When the (010) surface plane of CrLaS3 in No. 62 (film thickness 7.5 Å) is calculated with AM05, the electron work function is 4.83 eV.

When a (110)-oriented film of Al2NiTa (about 8 Å thick, orientation given in the ordered crystal's axes, with titanium in place of the outermost aluminum) is calculated with optB88-vdW, the electron work function is 4.63 eV.

We ran HISS on the (100) surface of Zr2ZnN in Cmcm (4.9 Å film) and found that its electron work function is 3.33 eV.

We ran HSE03 on the (001) surface of YPdAl in Pnma (7.7 Å film) and found that its electron work function is 3.22 eV.

We ran HISS on the (100) surface of Ti3MoN2 in C2/m (12.7 Å film) and found that its electron work function is 3.17 eV.

We ran WC on the (100) surface plane of CuNb2Si2 in No. 71 (film thickness 7.3 Å) and found that its electron work function is 4.05 eV.

When the (100) surface plane of WHfSi in No. 62 (film thickness 13.8 Å) is calculated with mBEEF, the electron work function is 3.31 eV.

We ran HSE06 on the (001) surface plane of InRuZr in No. 63 (film thickness 11.0 Å) and found that its electron work function is 3.92 eV.

We ran PBEsol on a neutral niobium-on-chromium antisite defect in a sheet of Cr2NbSe6 (calculated in a cell of 27 atoms) and found that its electron work function is 5.14 eV.

We ran SG4 on a (001)-oriented film of AuMg2Ba (about 13 Å thick, orientation given in the ordered crystal's axes, with cadmium in place of the outermost magnesium) and found that its electron work function is 3.29 eV.

We ran HSE12s on the (001) surface of ZrGa2Al3 in C2/c (11.7 Å film) and found that its electron work function is 4.06 eV.

We ran rev-vdW-DF2 on a (110)-oriented film of Cu2RhHf3 (~9 Å slab cut parallel to {110} of the cubic parent structure, with Ag occupying the outermost Cu sites) and found that its electron work function is 4.42 eV.

We ran PBEsol on the (11-20) surface of PdNiCu2 in R-3m (5.2 Å film) and found that its electron work function is 4.69 eV.

When a neutral Se vacancy (next to 1 Sb and 2 Ti) in a sheet of TiSbSe4 (36-atom cell) is calculated with HISS, the electron work function is 5.59 eV.

We ran HSE06 on the (001) surface of Sc2Ge in P4/nmm (14.8 Å film) and found that its electron work function is 3.12 eV.

We ran HSE12s on the (100) surface of SrIr2SnSb in P4/nmm (6.6 Å film) and found that its electron work function is 3.75 eV.

When the (100) surface plane of D022 Ni3W (film thickness 7.1 Å) is calculated with PBEsol, the electron work function is 5.03 eV.

We ran r2SCAN on the (100) surface plane of Ni5Nb3Sb5 in No. 5 (film thickness 4.6 Å) and found that its electron work function is 4.36 eV.

We ran PBEsol on the (010) surface plane of Al4CuRu4Nb in No. 38 (film thickness 6.3 Å) and found that its electron work function is 4.78 eV.

We ran HSE06 on the (100) surface plane of AlSc4YN6 in No. 12 (film thickness 4.7 Å) and found that its electron work function is 3.04 eV.

When the (10-10) surface of La6GaSb2 in P-62m (22.1 Å film) is calculated with PBEsol, the electron work function is 2.93 eV.

We ran vdW-DF3-opt1 on the (101) surface plane of CuAg4 in No. 123 (film thickness 8.4 Å) and found that its electron work function is 4.58 eV.

We ran HSE06 on the (111) surface plane of Ag2Pd6B in No. 225 (film thickness 9.3 Å) and found that its electron work function is 4.75 eV.

When the (100) surface plane of SnNi8As2 in No. 2 (film thickness 8.2 Å) is calculated with HSE06, the electron work function is 4.78 eV.